Pb₆Se₅ (space group C2/m, no. 12), Bi-for-Pb substitution (Bi_Pb) (site 2 of 2), 1 of 18 replaced; SOGGA (remark: doubtful: it includes the strain energy of another functional's geometry); substitution energy 0.72 eV
CaAgTeF (space group P4/nmm); GGA-PBEsol (remark: doubtful); directionally averaged hole effective mass (harmonic mean) 0.414 m_e
ZrIrGa₅ (space group P4/mmm, no. 123), Li-for-Ga substitution (Li_Ga) (12-fold site), 1 of 20 replaced; BEEF-vdW (remark: doubtful); substitution energy -0.43 eV
TiIrGe (112̄0) (space group P6̄m2, no. 187), 8.5 Å thick film; GGA-PBEsol; electron work function 4.58 eV
PdZn₃ (space group C2/m, no. 12), neutral Pd vacancy defect (Vac_Pd), cell size N_atoms = 32; r²SCAN; near-Fermi-level density of states (DOS, window half-width ≈ 0.4 eV) 0.283 states/eV per atom
Zr₇In (space group Fm3̄m, no. 225), neutral In vacancy defect (Vac_In), 32-atom host supercell, In-rich regime; DFT-LDA (remark: doubtful: it includes the strain energy of another functional's geometry); formation energy E_f 3.57 eV
Zr₂AuB₂ (space group Cmmm, no. 65), Hf-for-Zr substitution (Hf_Zr), 1 of 12 replaced; GGA-PBEsol; near-Fermi-level density of states (DOS, window half-width ≈ 0.4 eV) 0.473 states/eV per atom
IrRh₃ (space group Pmmm, no. 47); optPBE-vdW; near-Fermi-level density of states (DOS, window half-width ≈ 0.4 eV) 1.258 states/eV per atom